| Crystal | Symmetry | Theory | Result |
|---|---|---|---|
| AlCrN2Zr4 | No. 187 | MACE-MPA-0 (machine-learned potential) | shear modulus (Hill average) 58.12 GPa; Young's modulus (Hill average) 144.7 GPa; elastic constant C11 205.0 GPa; elastic constant C12 63.78 GPa; elastic constant C13 46.06 GPa; elastic constant C33 144.4 GPa |
| CdPb3S6Sn2 | No. 12 | DFT-PBEsol | lowest optical phonon at the zone centre (negative if imaginary) 36.20 cm⁻¹ |